Computed values

Calculations on ordered BeS₀.₅Te₀.₅ (space group I-42d, #122) (+3.6% equibiaxial strain in (001)) with GAM (remark: without LO-TO splitting) yield a highest-frequency Γ mode without LO–TO splitting of 536 cm⁻¹.
With DFT-PBEsol, we obtain for Ba4MgAl (space group P4/mmm) (on the lattice of Ba4MgIn) a lowest optical-branch frequency at the BZ center (negative for an imaginary mode) of 28.65 cm⁻¹.
With DFT (LDA), we obtain for Ge3Si7 (space group R3m) (+0.75% biaxial strain in the (0001) plane) a strain energy E_s of 1.484 meV/atom and a ⟨σ_∥⟩ (tension positive) of 1.505 GPa.
Calculations on ordered HgSe₀.₈Te₀.₂ (space group R3m, #160) with PET-OMat-S (machine-learned potential) yield a ΔE_f of -0.18 eV per atom.
Calculations on calcium ferrate(VI) (space group I-4, #82) (at the lattice parameters of CaRuO₄) with r²SCANh yield a magnetic moment per atom of 0.00 Bohr magnetons per atom.
Calculations on Al₂Ir (space group Pmmm, #47) with DFT-r2SCAN yield an average volume per atom of 14.1 Å^3/atom.
Calculations on BeZnSi₂Bi₄ (space group I-4, #82) with DFT-r2SCAN (remark: without LO-TO splitting) yield a highest-frequency Γ mode without LO–TO splitting of 428 cm⁻¹.
With PET-OMat-S (machine-learned potential), we obtain for Na₂CuTaS₄ (space group I-42m, #121) a lowest optical-branch frequency at the BZ center (negative for an imaginary mode) of 70.60 cm⁻¹.
Calculations on Na₃In₂GaO₆ (space group P-31m, #162) (-2% [0001] uniaxial strain) with GW (G0W0 from r²SCAN) yield a calculated lowest direct bandgap of 4.347 eV.
Calculations on BeCd₃TeS₃ (space group R3m, #160) with DFT-PBEsol yield a stiffness matrix element C33 of 106.3 GPa, a stiffness matrix element C44 of 19.74 GPa, an isotropic Poisson ratio (VRH) of 0.339, a longitudinal wave speed c_L in a polycrystal of 4.229 km/s, an isotropic aggregate V_S of 2.085 km/s and a Debye temperature from elastic wave velocities of 242.8 K.
With DFT-PBEsol, we obtain for orthorhombic nickel monogermanide (space group Pnma, #62) (-2% equibiaxial strain in (001)) a lowest optical-branch frequency at the BZ center (negative for an imaginary mode) of 105.2 cm⁻¹.
With DFT-r2SCAN, we obtain for inverse perovskite Er₃InN a ΔE_f of -1.40 eV per atom.
With GFN1-xTB (tight binding), we obtain for Pb4HgTeSe4 (space group I4/m) a lowest optical-branch frequency at the BZ center (negative for an imaginary mode) of 18.68 cm⁻¹.
With MS-B86bl, we obtain for In₃AlN₃P (space group Cm, #8) an average volume per atom of 16.5 Å^3/atom.
With DFT-HSE06, we obtain for CsK₂BiF₆ (space group R3, #146) a calculated lowest direct bandgap of 6.266 eV.
Calculations on NbMoSi4 (space group C2/m) with DFT-PBEsol (remark: without LO-TO splitting) yield a highest-frequency Γ mode without LO–TO splitting of 395 cm⁻¹.